Simulation summary

r²SCAN+rVV10 run on Si(100)-p(2×2) (clean, buckled dimers), band of the Si-Cl stretch of Cl bonded to Si (mixed with the motion of the slab's own bonds; one mode per cell) at the reacting site after the step MoO2Cl2 → MoO2Cl* + Cl*, 1.2 nm² surface cell (remark: not checked against measurements; this method's intensities are noisy on Si and Ge, and weak ones by twofold or more; the product may have lower forms) finished: infrared intensity (per cell, field normal to the surface) = 13 km/mol
GGA-PBEsol run on amorphous SiO2 with 4.1 OH/nm², band of the bend of OH bonded to Si (mixed with the motion of the slab's own bonds; Si-O stretch of OH bonded to Si; the 3rd highest in wavenumber of 4 such; one mode per cell) at the reacting site before the step O-H* + Hf(NEtMe)4 → O-Hf(NEtMe)3* + HNEtMe, 1.5 nm² surface cell (remark: not checked against measurements; one small patch, and a learned potential made the glass; less sure, as it couples to atoms that were held; rough, from few k-points) finished: infrared intensity (per cell, summed over both in-plane directions) = 190 km/mol